Computed values

crystal & symmetry & functional & lowest optical phonon at the zone centre (negative if imaginary) [cm⁻¹] \\
\hline
Bi$_2$In$_3$La & C2/c, No. 15 & PET-OMat-S (machine-learned potential) & 24.57 \\
Al$_4$Ta$_2$Zr & I4/mmm, No. 139 & PBEsol & 105.3 \\
Al$_3$PdZr$_2$ & P6$_3$/mmc, No. 194 & PBEsol & 91.21 \\
InPtMg & I4mm, No. 107 & PBEsol & 109.5 \\
NiAu2In & I4/mmm & PBEsol & 69.99 \\
ordered SnS$_{0.2}$Se$_{0.8}$ & C2/m, No. 12 & PBEsol & 32.88 \\
ordered BaS$_{0.25}$Se$_{0.75}$ & R$\bar{3}$m, No. 166 & PBEsol & 49.94 \\
Sb2Te5 & C2/m & r²SCAN+D3(BJ) & 36.60 \\
Y3RhGa3Si2 & P-62m & PBEsol & 125.2 \\
In$_6$P$_5$As & C2, No. 5 & SevenNet-l3i5 (machine-learned potential) & 73.01 \\
CuInSTe & Cc & PET-MAD-S 1.6 (machine-learned potential) & 60.70 \\
Co6PdNi & P3m1 & SevenNet-0 (machine-learned potential) & 43.96 \\